Crystal	Symmetry	System	Method	Result
SnSb	P6/mmm	-	vdW-DF-cx	heat of formation 0.02 eV per atom
Sr3Ru2SnO9	Cmmm	-0.75% biaxial strain in the (001) plane	DFT-PBE	longest Sn–X distance (X = first-shell neighbor) 2.037 Å; out-of-plane strain normal to (001) 0.399 %
HfMoTe₄	Pm	keeping the WMoTe₄ lattice	rVV10	electronic DOS in a window of about ±0.4 eV centered on the Fermi energy 0.399 states/eV per atom
Sr₃WO₆	R-3	-	DFT-PBEsol	effective mass of electrons 1.28 m₀